| formula | symmetry | system | method | remark | result |
|---|---|---|---|---|---|
| orthorhombic LaAuZn2Ge | Imm2, No. 44 | 197Au Mössbauer spectroscopy | r²SCAN | - | quadrupole splitting (QS) at the Au site 1.46 mm/s; main component Vzz of the EFG tensor at Au 11.9 ×10²¹ V/m²; Au quadrupolar asymmetry parameter ηQ 0.99 |
| tetragonal BaTiO3 | P4mm | interstitial Na, in the growth that favours it most | r2SCAN with HSE06 band edges | By its imaginary polar vibration the perfect crystal would distort at 0 K, and these numbers are for the undistorted form | E_form at the VBM (q = +1) -0.23 eV |
| tetragonal YBiOSe2 | P4/nmm, No. 129 | - | r2SCAN+rVV10 shifted to the HSE06 gap | - | linear absorption coefficient (direct transitions, 589 nm) 62 per μm |
| orthorhombic CaLaNi2Pt6B2 | Cmmm, No. 65 | - | r²SCAN | - | main component Vzz of the EFG tensor at B -0.27 ×10²¹ V/m²; B quadrupolar asymmetry parameter ηQ 0.51; magnitude of the B quadrupole coupling constant 0.266 MHz; B NQR frequency ν_NQR (highest line) 0.139 MHz |
| rhombohedral SrIrF6 | R-3, No. 148 | 193Ir Mössbauer spectroscopy | r²SCAN | - | quadrupole splitting (QS) at the Ir site 7.12 mm/s; main component Vzz of the EFG tensor at Ir 46.2 ×10²¹ V/m²; Ir quadrupolar asymmetry parameter ηQ 0.00 |
| hexagonal Y2Fe6Ge3 | P-62m, No. 189 | - | r2SCAN + spin-orbit coupling | - | m_orb(Y) for M ∥ c -0.003 Bohr magnetons; Y orbital moment for magnetization along the b axis 0.002 Bohr magnetons |
| YInBr6 | C2 | - | r2SCAN+rVV10 | - | square root of the per-axis mean-square displacement (MSD) of Y at 298 K 0.149 Å; square root of the per-axis mean-square displacement (MSD) of In at 298 K 0.142 Å; square root of the per-axis mean-square displacement (MSD) of Br at 298 K 0.162 Å |
| orthorhombic Ag2MgCr2O8 | Amm2, No. 38 | - | r²SCAN | - | rms displacement of Cr along the a axis at 298 K 0.126 Å; rms displacement of Cr along the b axis at 298 K 0.115 Å; rms thermal displacement of Cr atoms parallel to c at 298 K 0.106 Å; rms displacement of O along the a axis at 298 K 0.151 Å; rms displacement of O along the b axis at 298 K 0.159 Å; rms thermal displacement of O atoms parallel to c at 298 K 0.138 Å |
| orthorhombic Ga2GeO4F2 | Pnma, No. 62 | - | r²SCAN | - | polaronic hole mass 11 m0 |
| tetragonal Ni2Pd3Au | P4/mmm, No. 123 | - | r²SCAN | - | magnitude of the Au quadrupole coupling constant 34.4 MHz; Au NQR frequency ν_NQR (highest line) 17.2 MHz |
| tetragonal Ni2IrAu | P4/mmm, No. 123 | - | r²SCAN | - | main component Vzz of the EFG tensor at Ir 1.92 ×10²¹ V/m²; Ir quadrupolar asymmetry parameter ηQ 0.00 |
| β-silicon nitride | - | Gd(Si) defect | HSE | - | zero-phonon line (ZPL) for electron capture at q = 0 4.87 eV; Franck–Condon relaxation energy on electron trapping by the 0 charge state 1.80 eV; emission peak energy for radiative electron capture in charge state 0 3.07 eV; emission bandwidth at room temperature for electron capture by a center of charge 0 0.89 eV |
| hexagonal BaIr | P6_3/mmc, No. 194 | 193Ir Mössbauer spectroscopy | r²SCAN | - | quadrupole splitting (QS) at the Ir site 2.01 mm/s; main component Vzz of the EFG tensor at Ir 13.1 ×10²¹ V/m²; Ir quadrupolar asymmetry parameter ηQ 0.00 |
| BaCuSeF | P4/nmm | Br on Se's site, in the growth that favours it most | r2SCAN with HSE06 band edges | - | E_form at the VBM (q = +1) 0.45 eV |
| CoNi2AuAl4 | R-3m | - | r²SCAN | - | main component Vzz of the EFG tensor at Au 3.42 ×10²¹ V/m²; Au quadrupolar asymmetry parameter ηQ 0.00; magnitude of the Au quadrupole coupling constant 45.3 MHz; Au NQR frequency ν_NQR (highest line) 22.6 MHz |
| monoclinic BaSrGa | C2/m, No. 12 | - | r²SCAN | - | magnitude of the Sr quadrupole coupling constant 10.3 MHz; Sr NQR frequency ν_NQR (highest line) 1.68 MHz; main component Vzz of the EFG tensor at Ga -2.10 ×10²¹ V/m²; Ga quadrupolar asymmetry parameter ηQ 0.13; magnitude of the Ga quadrupole coupling constant 8.70 MHz; Ga NQR frequency ν_NQR (highest line) 4.36 MHz |